First-principles data

Q: What does r²SCAN on HSE06 geometries give for Tc(Sn) in cassiterite (tin dioxide) (charge +1, spin 1, about C2h symmetry, nucleus: Sn with 6 O at 2.05 to 2.13 Å, 3.2 Å from the atom with the most spin, mean of 2 alike) (remark: the isotropic part lacks core polarization)?
A: The ¹¹⁹Sn isotropic hyperfine parameter is -392 MHz and the anisotropic ¹¹⁹Sn hyperfine coupling constant b (A∥ = a + 2b) is -7.81 MHz.